Computed values

When Sb solute at the (10-11)[1-210] symmetrical tilt grain boundary in hcp Ru (replacing Ru at the most compressed boundary site, coverage of one solute atom per 0.66 nm²) is calculated with DFT-r2SCAN (remark: this method missed its lab check), the solute binding energy relative to a substitutional site in bulk Ru, negative if bound is -0.31 eV.